Calculated properties

[r²SCAN+rVV10] amorphous WO3 with a surface OH density of 4.1 per nm², a proxy for native tungsten oxide, with the product of O-H* + MoO2Br2 → O-MoO2Br* + HBr in place, reaction MoO2Br* + H2 → (MoO2Br·H2)* (with its H-H bond parted), A = 1.46 nm² per cell (remark: one patch of a glass that a learned potential made; the path was followed in a higher electronic state): length of the new H-O bond in the product (shorter of two) = 0.97 Å, length of the new H-O bond in the product (longer of two) = 0.97 Å
[r²SCAN+rVV10] amorphous HfO2 surface bearing 6.7 OH groups per nm², reaction C5H9O2* + H2O → tBuCOOH + OH* at a full inhibitor layer of pivalic acid (bound by tBuCOOH + OH* → C5H9O2* + H2O; 3.3 per nm²), A = 1.19 nm² per cell (remark: one patch of a glass that a learned potential made): H–O bond length of the newly formed bond in the product = 0.96 Å, O–Hf bond length of the newly formed bond in the product = 1.97 Å
[r²SCAN+rVV10] methylated amorphous SiO2 (a model of SiOCH), with 2.8 Si-CH3 and 1.4 OH per nm², carrying the product of O-H* + Mo(MeCp)(CO)2(NO) → O-Mo(CO)2(NO)* + MeCpH, reaction Mo(CO)2(NO)* + H2 → MoH(CO)2(NO)* + H* (with that H on an atom that held the fragment), A = 1.45 nm² per cell (remark: one patch of a glass that a learned potential made; the slab may have a lower form): H–O bond length of the newly formed bond in the product = 0.96 Å, Mo–H bond length of the newly formed bond in the product = 1.80 Å